Simulation summary

Within r²SCAN on r²SCAN+rVV10 geometries, a surface Rh atom (bonded to 9 Rh, and to Br of the adsorbate; level with the adsorbate-free surface's top heavy atom; one of 6 alike) beside reacted Br2 (split into 2 × Br (on Rh)) on clean Rh(111) surface (adsorbate coverage of 1.01 per nm²) (remark: other products may be lower) is found to have an initial-state Bader charge of Rh (no core hole) of 0.03 e, a Bader charge on Rh in the core-hole state, including the charge of the hole of -0.09 e and a spread of the Rh 3d5/2 initial-state shifts across like atoms (highest minus lowest) of 0.12 eV.